| Crystal | Symmetry | System | Theory | Remark | Result |
|---|---|---|---|---|---|
| gaseous Cr(CO)4(PMe3) | - | name: tetracarbonyl(trimethylphosphine)chromium | ωB97X-D3(BJ) | - | shortest Cr–C bond length (central atom to ligand) 1.824 Å; max. central atom-ligand distance d(Cr-C) 1.893 Å; chromium–phosphorus distance 2.324 Å; θ_min(C–Cr–C) 90 °; largest ∠C–Cr–C 179 °; θ_min(C–Cr–P) 90 ° |
| C2H2* + O* → CHC* + OH* on Rh(100) | - | - | RPBE//rev-vdW-DF2 | not checked against measurements | reaction energy for separately adsorbed reactants and products -0.01 eV |
| ordinary bond between two Si atoms near the SiO2/Si(001) boundary in model 2 | - | 1.9 Å into the Si from interface 1, total charge 0, reaction: Si-Si + HF → Si-F + H-Si | r2SCAN+rVV10 | one path at one site in one model; an end point may not be fully relaxed; the reactants have a lower arrangement; not checked against measurements | Ea,fwd 1.52 eV; reaction energy ΔEr (EFS − EIS) -0.83 eV |
| surface reaction (CH3)3CNH_ads → CH3C(CH3)NH_ads + CH3_ads at the Hf/N-terminated (100) surface of HfN | - | - | rev-vdW-DF2 | - | transition-state C–C bond length for the bond being broken 2.26 Å; magnitude of the TS imaginary frequency with the slab atoms held fixed 539 cm⁻¹; Bader charge on the adsorbate in the transition state (net) -0.70 e; ZPE difference between transition state and initial state -0.09 eV |
| bare (010) β-Ga2O3 | - | C atom (in CH3; bonded to 3 H, and to Ga of the surface) of reacted AlMe3 (split into C2H6Al (on Ga and O) and CH3 (on Ga)), coverage 0.73 per nm² | r2SCAN+rVV10 | the surface is metastable, as it has a lower form; other products may be lower | r(C-H) 1.09 Å; length of the C-Ga bond to the substrate 1.95 Å; z coordinate relative to the highest non-hydrogen atom of the slab without adsorbate 1.8 Å |
| hydroxylated α-cristobalite SiO2(101) (single silanols, 4.9 OH/nm²) | - | C atom (in C5HCuF6O2; bonded to 3 F and C; one of 2 alike) of the adsorbed product of the step O-H* + Cu(hfac)2 → O-Cu(hfac)* + Hhfac, coverage 0.61 per nm² | HSE06 ΔSCF on r2SCAN+rVV10 geometries | its lab check passed, but had no case like this; the product may have lower forms | C 1s BE (vs. E_vac of the adsorbate-free surface, one-point calibration to experiment) 298.87 eV |
| amorphous oxide with a metal composition of In:Ga:Zn = 1:2:1 | - | O atom (bonded to 1 In, 1 Ga and 1 Zn; 3.65 Å from the defect) at an O vacancy with one H 3.3 Å away (charge -1; as H on metal; the missing O was bonded to 2 Ga and 1 Zn; the metals nearest to the vacant site are In at 1.5 Å, Ga at 1.8 Å, Zn at 2.1 Å, In at 3.2 Å and Ga at 3.3 Å) | r2SCAN | not checked against measurements; a learned potential made the glass; metals trap two of the electrons, and in HSE06 such forms are almost never as stable as charge +1; without the cell's charged background, about 0.2 eV higher per unit of positive charge; with the core hole its sign may differ | O 1s XPS binding energy shift (initial-state approximation) referenced to the mean of all O sites in the defect-free film -0.85 eV; defect-induced initial-state shift in the O 1s binding energy of the same atom -0.16 eV |
| pristine Ir(111) | - | surface Ir atom (bonded to 9 Ir, and to Cl of the adsorbate; 0.1 Å above the adsorbate-free surface's top heavy atom; one of 4 alike) beside intact adsorbed SnCl4, coverage 0.98 per nm² | PBEsol ΔSCF on r2SCAN+rVV10 geometries | its lab check passed, but had no case like this; partly dissociated, with a bond stretched by over 18%; at best metastable, as a reacted form is lower | Ir 4f7/2 binding energy (referenced to the Fermi level, calibrated to one measured line) 60.66 eV; XPS chemical shift of Ir 4f7/2 from the substrate component -0.15 eV |
| Mo1 P1 | #187 | WC-type structure, in shear on (0001) along [2-1-10], other stresses relaxed | r2SCAN | past the first instability in r2SCAN | smallest molybdenum–phosphorus separation at maximum stress between atoms that were neighbours at zero strain 2.3 Å; maximum Mo–P bond length at peak stress (bonds as defined in the unstrained crystal) 2.86 Å |
| reaction Ru(hfac)2(CO)2* → Ru(hfac)(CO)2* + hfac* on Ru(0001) precovered with 23.9 B per nm² | - | 1.59 nm² cell, hfac: hexafluoroacetylacetonate | optB88-vdW//rev-vdW-DF2 | the same calculation in rev-vdW-DF2 missed its lab check on clean surfaces' barriers; the surface itself rearranges; the search may have missed a lower arrangement of the layer; only an estimate, as no saddle converged | activation energy from the adsorbed reactant 0.99 eV; ETS − E(gas-phase reactant) -0.39 eV |
| pristine Mo(110) | - | F atom (bonded to Si, and to Mo of the surface) of intact adsorbed SiF2, coverage 0.89 per nm² | r2SCAN on r2SCAN+rVV10 geometries | - | F Bader charge (ground state) -0.87 e; Bader charge of F with the core hole (hole charge included) -0.12 e; Bader electron gain ΔN of the adsorbate in response to core ionization (overestimates the transferred charge) 0.68 |
| monoclinic HfO2 | - | Hf-site Pd (Pd_{Hf}), charge +2, spin 1, about C1 symmetry, nucleus: O with 1 Pd at 2.00 Å and 2 Hf at 2.29 to 2.39 Å, with the most spin | r2SCAN on HSE06 geometries | - | ¹⁷O nuclear quadrupole coupling e²Qq/h -8.49 MHz; net spin within the atom's Voronoi cell 0.733 electrons |
| H interstitial in amorphous In-Sn-Zn-O (In:Sn:Zn = 4:1:1) | - | charge +1, as a hydroxyl whose O is bonded to In at 2.10 Å, In at 2.14 Å, with the next O 1.72 Å from H | r2SCAN | a learned potential made the glass; this method's wavenumbers just missed their lab check | O-H stretching frequency in the harmonic approximation 3268 cm⁻¹; oxygen–hydrogen bond length 0.986 Å; H Bader charge 0.61 e |
| Si2 Ti1 | #70 | C54 structure, axes b < a < c, in hydrostatic tension | r2SCAN | past the first instability in r2SCAN | relative volume change at 9% mean linear strain 29.4 % |
| ordered Mg0.5Zn0.5O | #26 | Mo interstitial defect (Mo_{i}), an ordered alloy | r2SCAN | the spin is unsure; a lower state may be missing; this charge state isn't settled | on-site magnetic moment of Mo in the +5 charge state, integrated over the PAW sphere 0.83 μ_B; on-site magnetic moment of Mo in the +3 charge state, integrated over the PAW sphere 0.92 μ_B; on-site magnetic moment of Mo in the +2 charge state, integrated over the PAW sphere 1.62 μ_B |
| fluorinated (111) facet of bixbyite Y2O3 carrying 3.1 F per square nanometre | - | reaction Y(py)* + 3 F* → Y vacancy + YF3(py)(g) (py = pyridine) at a top Y atom (originally bonded to 3 O and 3 F), 1.94 nm² cell | r2SCAN+rVV10 | not checked against measurements; a state may be metastable | desorption energy (E_des) of the etch product 7.99 eV |